Computed values

* M-type GdO4Ta in C2/c, La on the Gd site, sublattice concentration 1/4: r2SCAN meta-GGA substitutional energy 0.07 eV
* L12 Co3V, Mo on the vanadium site, sublattice concentration 1/8: HSE06 hybrid DFT substitutional energy 1.13 eV
* Ag2Au2Sr in I4/mmm, Pd on the Ag site, sublattice concentration 1/10: rev-vdW-DF2 (remark: doubtful: it includes the strain energy of another functional's geometry) substitutional energy -0.22 eV
* Ga2NbPt9 in P4/mmm, Ge on the Ga site, sublattice concentration 1/4: HSE06 hybrid DFT substitutional energy 0.89 eV
* Pb4S5Se2Sn3 in Cm, Ge on the Sn site (site 1 of 3), sublattice concentration 1/9: DFT (PBEsol) substitutional energy 0.52 eV
* AsGaInSb in P222_1, Te on the Sb site, sublattice concentration 1/8: r2SCAN+SOC (remark: doubtful: it includes the strain energy of another functional's geometry) substitutional energy 0.14 eV
* Hf2Ta3VC6 in P3m1, Ti substituting for Hf (site 2 of 2), 1 in 8: PET-MAD-S 1.6 (machine-learned potential) substitutional energy 0.13 eV
* delta′-NTi2 in I4_1/amd, Au on the Ti site, sublattice concentration 1/20: optB88-vdW (remark: doubtful: it includes the strain energy of another functional's geometry) substitutional energy 3.32 eV